DFT results

1. Hf2CSe [P63/mmc], +2.4% biaxial strain in the (0001) plane, other dimensions held: r2SCAN DOS near EF (about ±0.2 eV) 0.175 states/eV per atom, strain energy per atom 22.03 meV per atom, mean in-plane stress σ∥ (positive = tensile) 8.910 GPa
2. bilayer nickelate La3Ni2O6, at a pressure of 4 GPa: BEEF-vdW computed band gap 0.00 eV
3. CaTl2CdF6 [P4/mmm], at 3 GPa: HSE06 mean atomic volume 17.1 Å³/atom
4. C4Br4S3 [#2], (010) in-plane biaxial strain of +0.75%: HSE06+D3 computed band gap 2.71 eV
5. Mg2LaBiO6 [R3]: HSEsol (remark: doubtful) hole eff. mass (directional harmonic avg.) 2.363 m0
6. PbMg2Cl6 [#162], +1.12% [1-100]/[11-20] shear strain: PET-OMAD-S (machine-learned potential) strain energy per atom 0.146 meV per atom, shear stress 0.171 GPa
7. Mg2NiCd [#225]: HSE12s C44 47.87 GPa, VRH Poisson's ratio 0.337
8. Ba2VO3 [#12], at the lattice parameters of Sr2VO3: HISS magnetization M 0.00 μB per atom
9. AuNi3Sn3 [#8]: AM05 DOS near EF (about ±0.2 eV) 0.466 states/eV per atom
10. Y4C3 [#220]: GLLB-SC computed band gap 1.47 eV
11. Ga4Al3P2As5 [#44], at a pressure of 4 GPa: HSE06 mean atomic volume 21.1 Å³/atom
12. FeCo2Pt5 [#38]: r2SCAN ρ_calc 16.91 g/cm^3, mean distance to the closest neighbouring atom 2.659 Å